{"compound": "C_Si near the SiO2/4H-SiC polar-face interfaces (model 3)", "system": "1.6 Å deep in 4H-SiC from interface 2, SiO2 on the (000-1) C face, 4-fold C-coordinated site", "method": "HSE06", "remark": "one site in one model; one charge is only metastable; this method missed its lab check; includes rebonding", "vertical -1-to-0 level measured from the valence band maximum of 4H-SiC [eV]": 1.07, "energy gained by relaxing the defect in charge state 0 from the geometry of charge state -1 [eV]": 2.76, "ΔQ (0/-1) [amu^½ Å]": 5.3}